DFT results

| Compound | System | Functional | Remark | Hf 4f XPS binding energy difference (solid vs. Fermi level minus gas-phase HfF4 vs. vacuum level) [eV] |
|---|---|---|---|---|
| TiN(001)/m-HfO2(010)/TiN(001) stack | Hf atom (bonded to 6 O at 1.96 to 2.25 Å and 1 N at 2.88 Å; 2.8 Å from the defect's centre; 2.8 Å into the monoclinic HfO2(010) from the electrode's outer plane) at an O vacancy (2.0 Å into the monoclinic HfO2(010) from the electrode's outer plane) in a stack | PBEsol ΔSCF on r2SCAN geometries | atoms' shifts narrowly missed their lab check; one small model of the interface; the stack has a lower, rebuilt form; the oxide's binding energies are probably too high | -8.62 |